With MACE-MPA-0 (machine-learned potential), we obtain for CsSeO$_{4}$ (I4$_{1}$/amd) (remark: doubtful: it relaxed to a cell whose proportions differ from the given one's by over 8%) a volume per atom of 23.8 Å³/atom.
With vdW-DF-cx, we obtain for a sheet of dibismuth tritelluride (Bi$_{2}$Te$_{3}$) (R$\bar{3}$m) (layer number N = 1) a conduction-band effective mass of 0.10 m_0.